the aqueous equilibrium [WO2(C4H4O6)(OH)]⁻ + H2O ⇌ [WO2(C4H3O6)(OH)(H2O)]²⁻ + H⁺, ligand, in any protonation state: L-tartrate; PBE0-D3(BJ)/SMD//B3LYP-D4 with 12 explicit outer waters (remark: the same calculation in ωB97M-V/SMD missed its lab check; the method's mean absolute error on like measurements is 2.2 log units); pK_a at 25 °C: 2.4
the gas-phase dissociative electron attachment e⁻ + SiF2(NH2) → SiF(NH2)⁻ + F; CCSD(T)//ωB97X-D3(BJ) (remark: not checked against measurements); reaction threshold energy from thermochemistry at 0 K: 4.85 eV
free pair of neutral sodium and gallium atoms, lowest electronic state found, the interaction energy over the bare nuclei's repulsion; scalar-relativistic r²SCAN (remark: not checked against measurements); φ(r = 0.45 Å): 0.0849; φ(r = 0.5 Å): 0.0695; φ(r = 0.6 Å): 0.0483; φ(r = 0.7 Å): 0.0346; φ(r = 0.8 Å): 0.0239; φ(r = 0.9 Å): 0.0162
regular Al-O bond near the interface of amorphous Al2O3 on bixbyite In2O3(001), 2.0 Å into the amorphous Al2O3 from interface 2, total charge 0, reaction: Al-O + H2 → Al-H + H-O; r²SCAN (remark: one path at one site in one model; may include a change elsewhere in the stack; an end point may not be fully relaxed; the path dips below its start; not checked against measurements); initial-state energy, EIS, with the lone neutral site and H2 in the gas phase as the energy zero: 2.12 eV
O solute at the Σ7(321)[-111] STGB of fcc Ir, most stable interstitial site, one solute atom per 0.83 nm²; r²SCAN (remark: this method missed its lab check); solute segregation energy, referenced to a substitutional site in bulk Ir (negative values favour segregation): -0.92 eV
H-passivated Si(111) (one H per top Si atom) in which 2.6 H/nm² have been swapped for I, removal of one surface atom as SiI2(g), 1.15 nm² cell; rev-vdW-DF2//r²SCAN+rVV10 (remark: not checked against measurements; an upper bound); lowest removal energy found among the sites, with any ligands supplied by the surface: 6.52 eV
tetragonal (P42/nmc) ZrO2 co-doped with Gd on 6.25% and Ti on 3.12% of the cation sites, with compensating vacancies on 1.56% of the O sites, stress-free, one quasi-random Zr29Gd2TiO63 cell; r²SCAN+rVV10; ECN(Gd): 7.9; mean Gd bond length: 2.347 Å; ECN(Zr): 6.7; mean Zr bond length: 2.155 Å; ECN(Ti): 4.2; mean Ti bond length: 1.880 Å
amorphous Al2O3 with 7.2 OH/nm², MoO2Cl2 adsorbed on a full inhibitor layer of pivalic acid (bound by tBuCOOH + OH* → C5H9O2* + H2O; 3.6 per nm²), less one molecule per cell,, 1.11 nm² cell; r²SCAN+rVV10 (remark: one patch of a glass that a learned potential made; the slab has a lower form); shortest adsorbate–surface O–H distance (O of the adsorbate, H of the surface): 1.98 Å; shortest adsorbate–surface Mo–O distance (Mo of the adsorbate, O of the surface): 2.18 Å; shortest adsorbate–surface O–Al distance (O of the adsorbate, Al of the surface): 2.00 Å; height of the precursor Mo atom above the topmost heavy atom of the undisturbed layer: -1.9 Å; Bader charge of the adsorbate: -0.18 e